DFT results

rSCAN predicts that CaRhSi3 (I4mm) (remark: doubtful: it includes the strain energy of another functional's geometry) has a formation energy per atom of -0.62 eV per atom.
PBEsol predicts that Mg2Zn4S5Se (P3m1) has a conduction-band effective mass of 0.17 mₑ.
r²SCANh gives RbScCdF6 (P312) an average volume per atom of 18.7 Å^3/atom.
HSE06 gives Hg3NBr3 (Pm) an average volume per atom of 27.8 Å^3/atom.